Simulation summary

Formula	Space group	Theory	Remark	E<sub>f</sub> [eV/atom]	experiment
Cd<sub>7</sub>S<sub>2</sub>Se<sub>2</sub>Te<sub>3</sub>	C2/m	r2SCAN meta-GGA	-	-0.5	-
RbMgScCl<sub>6</sub>	P312	r2SCAN meta-GGA	-	-2.3	-
In<sub>2</sub>PSb	Cm	HSE06 hybrid DFT	-	-0.2	-
CuBiSe2	R3m	mBEEF	-	-0.2	CuBiSe2 (phase not stated): formation enthalpy -105.9 kJ/mol (298 K, EMF)
Ba<sub>4</sub>AsI<sub>5</sub>	C2/m	PET-OMat-S (machine-learned potential)	-	-1.8	-
Zr<sub>3</sub>RhCu<sub>2</sub>Al<sub>3</sub>	P-62m	DFT (PBEsol)	-	-0.6	-
Ag<sub>5</sub>Cu	P-3m1	DFT (PBEsol)	-	0.0	-
Mg<sub>2</sub>In	Pmmn	DFT (PBEsol)	-	-0.1	-
W3SnS7Se	P3m1	BEEF-vdW	-	-0.5	-
IrRuGe	P-62m	SevenNet-l3i5 (machine-learned potential)	-	-0.1	-
In<sub>7</sub>P<sub>2</sub>As<sub>4</sub>Sb	R3m	AM05	doubtful: it includes the strain energy of another functional's geometry	-0.2	-
MgZr<sub>2</sub>Ta	Cmmm	r²SCAN+SOC	doubtful: it includes the strain energy of another functional's geometry	0.1	-
Sc2In3Ga3N8	P3m1	PET-MAD-S 1.6 (machine-learned potential)	-	-0.7	-
InAl<sub>2</sub>S<sub>3</sub>	C2/m	r²SCAN+D3(BJ)	-	-0.9	-
Zn<sub>2</sub>ScPd<sub>2</sub>	C2/m	MACE-MPA-0 (machine-learned potential)	-	-0.6	-
RbP<sub>3</sub>	I4/mcm	r²SCAN+D3(BJ)-ATM	-	0.0	-